formula; space group; functional; mean hole mass [mₑ]
Br3PbRb; Cmcm, orthorhombic; r2SCAN+rVV10, averaged at 300 K; 0.73
scheelite-type BaMoO4; I41/a; r2SCAN, averaged at 300 K; 4.48